Simulation summary

| compound | functional | remark | result |
|---|---|---|---|
| AlAsSb (25% Sb)/GaAs, (001) orientation, at the in-plane lattice constant of GaAs | HSE06+SOC | - | CBM of the second layer relative to the first layer -0.013 eV; VBM of the first layer relative to the second layer -0.088 eV; calculated band gap Eg of the first layer 1.406 eV; calculated band gap Eg of the second layer 1.304 eV |
| LaLuO3/La0.5Bi0.5ScO3, (001) orientation, at the in-plane lattice constant of BaSnO3 | a dielectric-dependent hybrid+SOC | this method failed a lab check: barrier for electrons | CBM of the second layer relative to the first layer -2.493 eV |
| Ge/Al0.8125Ga0.1875P0.875Sb0.125 on Ge(110) | HSE06+SOC | this method failed a lab check: barrier for electrons | CBM of the second layer relative to the first layer -0.137 eV |
| Al0.25Ga0.75P/Al0.875Ga0.125As0.0625P0.9375 on In0.0625Ga0.9375P(001) | HSE06+SOC | - | CBM of the second layer relative to the first layer -0.348 eV; VBM of the first layer relative to the second layer 0.339 eV; calculated band gap Eg of the first layer 2.202 eV; calculated band gap Eg of the second layer 2.192 eV |
| AlGaN (93.75% Al)/InGaN (6.25% In), (0001) orientation, at the in-plane lattice constant of GaN | HSE06+SOC | - | CBM of the second layer relative to the first layer -1.415 eV; calculated band gap Eg of the first layer 4.930 eV; calculated band gap Eg of the second layer 2.962 eV |
| Al0.6875Ga0.3125As0.5P0.5/AlAsP (50% P), (001) orientation, at the in-plane lattice constant of AlAs0.8125P0.1875 | HSE06+SOC | - | CBM of the second layer relative to the first layer -0.158 eV; VBM of the first layer relative to the second layer 0.192 eV; calculated band gap Eg of the first layer 1.928 eV; calculated band gap Eg of the second layer 1.962 eV |
| Cd0.1875Mg0.8125S0.0625Se0.9375/Hg0.625Cd0.375S0.875Te0.125 on InP(001) | HSE06+SOC | - | CBM of the second layer relative to the first layer -1.585 eV; VBM of the first layer relative to the second layer -0.911 eV; calculated band gap Eg of the first layer 3.044 eV; calculated band gap Eg of the second layer 0.548 eV |
| In0.3125Al0.5625Ga0.125As/InP, (001) orientation, at the in-plane lattice constant of InP | HSE06+SOC | - | CBM of the second layer relative to the first layer -0.315 eV; VBM of the first layer relative to the second layer 0.223 eV; calculated band gap Eg of the first layer 1.477 eV; calculated band gap Eg of the second layer 1.384 eV |